With TASK on r2SCAN geometries, we obtain for AlAs:Ge (F-43m, N_Ge = 6.8×10²⁰ cm⁻³, 3.12% of Al sites) (regularly spaced neutral dopants, constrained to the pristine r2SCAN cell, no SO coupling) (remark: not checked against measurements) a share of the conduction band edge on Ge of 4.6 % and a spin splitting of the conduction band edge (minority minus majority) of 0.034 eV.